## Ga2 Se1 Te1, 2D form
HSE06+D3(BJ) results
electron affinity: 3.57 eV

## (10-10) 4H-carborundum surface, 8.0 Å film, hydrogen-capped
PBE+D4 results
electron affinity: 2.05 eV

## cubic sodium hexafluorophosphate (NaPF₆) (Fm-3m, cubic), (001) surface, 11.7 Å film
PBE+D3(BJ) results
electron affinity: 2.21 eV

## As5 P1 Si6, 2D form
DFT-HSE06 results
remark: doubtful
electron affinity: 3.57 eV

## (10-10) trigonal Al2 N3 Y1 surface (P-3m1, trigonal), 13.4 Å film
DFT-PBE results
electron affinity: 1.94 eV

## (110) rock-salt scandium(III) nitride surface, 6.3 Å film
DFT-PBEsol results
electron affinity: 2.63 eV

## (11-20) trigonal Al1 B1 N2 surface (P3m1, trigonal), 10.0 Å film
DFT-PBEsol results
electron affinity: 2.49 eV

## titanium(IV) oxide(B), (001) surface, 6.3 Å film
DFT-PBE results
electron affinity: 4.37 eV
measured: TiO2 (phase not stated): electron affinity 3.9 eV

## FeOCl-type zirconium nitride bromide, 2D form, 2 layers
r2SCAN+D3(BJ) results
electron affinity: 4.46 eV

## Zn2SeTe (R3m), (11-20) surface, 8.3 Å film
DFT (LDA) results
electron affinity: 3.78 eV

## monoclinic Mo1 S1 Se3 W1 (Cm, monoclinic), 2D form, 1 layer
DFT-HSE06 results
remark: doubtful
electron affinity: 3.80 eV

## orthorhombic hafnium zirconate (HfZrO₄) (Cmmm, orthorhombic), (100) surface, 13.7 Å film
DFT-PBEsol results
electron affinity: 3.80 eV

## K3P (P63/mmc), (0001) surface, 4.9 Å film
DFT (LDA) results
electron affinity: 1.98 eV

## (010) orthorhombic As1 Cd1 surface (Pbca, orthorhombic), 11.7 Å film
DFT-PBE results
electron affinity: 4.10 eV

## B3 N2 P1, 2D form
DFT-PBE results
electron affinity: 2.67 eV

## gallium(III) antimonide (GaSb), slab cut parallel to the (110) plane, about 9 Å thick
DFT-PBEsol results
electron affinity: 3.89 eV

## (110) thortveitite-type magnesium diarsenate surface, 15.5 Å film
DFT-PBE results
electron affinity: 4.48 eV

## (10-10) trigonal Ga1 N3 Sc2 surface (P-3m1, trigonal), 5.5 Å film
DFT-PBE results
electron affinity: 3.32 eV

## BAlSb2 (R3m), (11-20) surface, 8.1 Å film
DFT (LDA) results
electron affinity: 4.52 eV

## ScGaN2 (P3m1), (11-20) surface, 10.1 Å film
HSE03 results
electron affinity: 2.12 eV

## (11-20) hexagonal Cu1 Sb1 Sr1 surface (P6₃/mmc, hexagonal), 6.7 Å film
WC results
electron affinity: 3.31 eV

## tetragonal magnesium ditantalate (MgTa₂O₆) (P4₂/mnm, tetragonal), (001) surface, 18.4 Å film
DFT (LDA) results
electron affinity: 5.21 eV

## Be3ZnS2Se2 (R3m), (11-20) surface, 7.2 Å film
DFT-HSE06 results
electron affinity: 3.03 eV

## (11-20) trigonal C4 Cs1 Cu1 Ir1 Rb3 surface (P3m1, trigonal), 5.5 Å film
DFT-HSE06 results
electron affinity: 0.91 eV